Simulation summary

wurtzite AlN with Zn on 8.33% of the cation sites and Hf on 8.33% of the cation sites, (0001) film at +2% biaxial strain, one quasi-random Al40Zn4Hf4N48 cell; r²SCAN+rVV10 (remark: not checked against measurements); static relative permittivity εr normal to c at constant strain 8.92; clamped static relative permittivity along the c axis 11.96
wurtzite AlN with Zn on 12.5% of the cation sites and Sn on 12.5% of the cation sites, stress-free, one quasi-random Al36Zn6Sn6N48 cell; r²SCAN+rVV10; static relative permittivity εr normal to c at constant strain 8.89; clamped static relative permittivity along the c axis 10.56